Simulation summary

1. decomposition of surface-bound N2H4 to surface-bound NH2NH and H on Ir(211) with 12.8 coadsorbed F atoms per nm², 1.09 nm² surface supercell: rev-vdW-DF2 (remark: this method missed its lab check on clean surfaces' barriers) reverse activation barrier from the separately adsorbed products 0.75 eV, ΔE_a,app (covered − clean), with gas-phase reference states -0.49 eV
2. elementary step Si3H8* → SiH3SiH2* + SiH3* over the Si termination of CoSi2(111) in the presence of preadsorbed cobalt (5.4 atoms/nm²), 1.12 nm² surface supercell: optB88-vdW//rev-vdW-DF2 (remark: the same calculation in rev-vdW-DF2 missed its lab check on clean surfaces' barriers; the program warned about an electronic state; the path may rise further; only an estimate, as no saddle converged) reverse activation barrier from the separately adsorbed products 2.48 eV, transition-state energy relative to the gas-phase reactant -2.51 eV
3. cleavage of SiH2I2* into SiH2I* and I* on CoSi(100) with Co/Si termination and 1.9 preadsorbed Cp per nm², 1.56 nm² surface supercell: r2SCAN+rVV10//rev-vdW-DF2 (remark: the same calculation in rev-vdW-DF2 missed its lab check on clean surfaces' barriers; the barrier may be too high, as the path starts above the reactants' lowest state; the slab's lower magnetic state isn't used) reverse activation barrier from the separately adsorbed products 1.24 eV, transition-state energy relative to the gas-phase reactant -2.02 eV
4. the reaction SiH3Cl* → SiH2Cl* + H* on Ni/Si-terminated NiSi(111) precovered with 1.9 dmap per nm², 1.54 nm² cell, dmap: 1-dimethylamino-2-propoxide: rev-vdW-DF2 (remark: this method missed its lab check on clean surfaces' barriers; the layer rearranges into a lower form than its reference; the layer has a lower arrangement that the search missed) reverse activation barrier from the separately adsorbed products 1.05 eV
5. reaction Si3H8* → SiH3SiH2* + SiH3* on Si-terminated tetragonal WSi2(112) precovered with 4.0 N(CH3)2 per nm², 1.24 nm² surface supercell: RPBE//rev-vdW-DF2 reverse activation barrier from the separately adsorbed products 2.60 eV, transition-state energy relative to the gas-phase reactant 3.45 eV, ΔE_a,app (covered − clean), with gas-phase reference states 2.44 eV
6. reaction HCOOH* → COOH* + H* on Ru(0001) precovered with 1.3 hfac per nm², 1.59 nm² cell, hfac: hexafluoroacetylacetonate: rev-vdW-DF2 (remark: this method missed its lab check on clean surfaces' barriers) reverse activation barrier from the separately adsorbed products 0.92 eV
7. HCl* decomposition into Cl* + H* on aluminum/rhodium-terminated RhAl(110) with 6.9 Cl per nm² already adsorbed, 1.01 nm² surface supercell: RPBE//rev-vdW-DF2 reverse activation barrier from the separately adsorbed products 1.10 eV
8. SiH2Cl2* → SiHCl2* + H* step on Si-terminated Mo3Si(110) at a CO precoverage of 3.0 nm⁻², 1.35 nm² surface supercell: optB88-vdW//rev-vdW-DF2 (remark: the same calculation in rev-vdW-DF2 missed its lab check on clean surfaces' barriers; the top lies below the separated reactants or products) reverse activation barrier from the separately adsorbed products -0.02 eV, transition-state energy relative to the gas-phase reactant -1.23 eV, ΔE_a,app (covered − clean), with gas-phase reference states 0.06 eV
9. H2O* decomposition to OH* and H* on the (110) face of molybdenum carrying 2.3 acetylacetonate groups per square nanometer, 1.75 nm² cell, acac: acetylacetonate: rev-vdW-DF2 (remark: this method missed its lab check on clean surfaces' barriers; the layer rearranges into a lower form than its reference; the layer has a lower arrangement that the search missed; the barrier may be too high, as the path starts above the reactants' lowest state) reverse activation barrier from the separately adsorbed products 1.76 eV
10. conversion of one adsorbed H2O2 to 2 adsorbed OH species on the rhodium (111) surface precovered by CH2CHCH2 at an areal density of 3.0 per nm², 1.01 nm² surface supercell: RPBE//rev-vdW-DF2 reverse activation barrier from the separately adsorbed products 2.27 eV
11. reaction Si2H6* → 2 SiH3* on Ni-terminated δ-Ni2Si(100) (axes b < a < c) precovered with 2.9 PF3 per nm², 1.05 nm² surface supercell: rev-vdW-DF2 (remark: this method missed its lab check on clean surfaces' barriers; the layer rearranges into a higher form than its reference, and a lower one may exist; the barrier may be too high, as the path starts above the reactants' lowest state; the saddle has no imaginary mode on a rigid slab; the barrier may be too low, as DFT didn't follow the whole path; an earlier saddle may be higher) reverse activation barrier from the separately adsorbed products 1.44 eV
12. Si3H8* → SiH3SiH2SiH2* + H* step on Si-terminated NiSi2(111) at a PF3 precoverage of 1.7 nm⁻², 1.15 nm² surface supercell: rev-vdW-DF2 (remark: this method missed its lab check on clean surfaces' barriers; an adsorbed state may be short-lived; only an estimate, as no saddle converged) reverse activation barrier from the separately adsorbed products 1.45 eV
13. elementary step Si2H6* → 2 SiH3* on a NbSi2(10-12) slab with Si termination and 7.8 CH3O/nm² precoverage, 1.53 nm² surface supercell: rev-vdW-DF2 (remark: this method missed its lab check on clean surfaces' barriers; the surface itself rearranges; the layer rearranges into a higher form than its reference, and a lower one may exist; the barrier may be too low, as DFT didn't follow the whole path) reverse activation barrier from the separately adsorbed products 2.67 eV
14. reaction Si3H8* → SiH3SiHSiH3* + H* on Si-terminated MnP-type RhSi(011) (axes b < a < c) precovered with 4.4 PF3 per nm², 1.58 nm² surface supercell: rev-vdW-DF2 (remark: this method missed its lab check on clean surfaces' barriers; an adsorbed state may be short-lived) reverse activation barrier from the separately adsorbed products 0.37 eV
15. the reaction SiHCl3* → SiHCl2* + Cl* on Si-terminated PtSi(011) (axes b < a < c) precovered with 15.8 Si per nm², 1.58 nm² cell: rev-vdW-DF2 (remark: this method missed its lab check on clean surfaces' barriers; the surface itself rearranges; the layer rearranges into a lower form than its reference; the layer rearranges into a higher form than its reference, and a lower one may exist; the search may have missed a lower arrangement of the layer; the saddle is mainly another motion than the bond's breaking) reverse activation barrier from the separately adsorbed products 1.66 eV